DFT results

Q: What does r2SCAN+rVV10 give for Zr-site-substituted SrZrO$_{3}$ in the perovskite structure (1 Ce per 8 f.u.) (unstressed P$\bar{1}$ structure) (remark: not checked against measurements)?
A: The VBM O fraction is 0.84, the VBM Ce fraction is 0.12 and the relative contribution of Ce orbitals to the CB edge is 0.99.

Q: What does r2SCAN+rVV10 give for a (100) superlattice of anatase TiO2 and ZrO2 (3 and 1 cation planes in turn, stress-free, space group P21/m) (remark: not checked against measurements)?
A: The VBM O fraction is 0.97 and the relative contribution of Ti orbitals to the CB edge is 0.96.